Calculated properties

When Mg2HgZnS4 (space group Cm) is calculated with DFT-PBE, the calculated E_g^dir is 1.589 eV.